First-principles data

Task: estimate the HSE06 hybrid DFT result for nitrogen replacing oxygen in alpha-quartz silicon dioxide [P3_221] (in its lowest form at each charge) (remark: energies and stresses disagree on it; not checked against measurements).
Answer: pressure coefficient of the (0/-1) charge transition level with respect to the valence band edge 8 meV/GPa and rate of change with pressure of E_C − E_T for the (0/-1) level 97 meV/GPa

Task: estimate the HSE06 hybrid DFT result for nitrogen replacing oxygen in rhombohedral perovskite LAO (in its lowest form at each charge) (remark: rough, as the host's stress is far from linear; not checked against measurements).
Answer: pressure coefficient of the (0/-1) charge transition level with respect to the valence band edge 3 meV/GPa and rate of change with pressure of E_C − E_T for the (0/-1) level -12 meV/GPa